Simulation summary

cubic potassium zinc trifluoride / r2SCANh / calculated band gap: 5.9 eV